Calculated properties

Formula  Case  Functional  Remark  a_iso(⁹¹Zr) [MHz]
baddeleyite (zirconium(IV) oxide)  Hᵢ–Nb_{Zr}, charge +1, spin 1/2, about C1 symmetry, nucleus: Zr with 7 O at 2.05 to 2.26 Å, 3.54 Å from the atom with the most spin  PBEsol on HSE06 geometries  hardly checked against measurements for such a metal; the isotropic part is numerically unsure by about 3 MHz; the isotropic part lacks core polarization  -5.61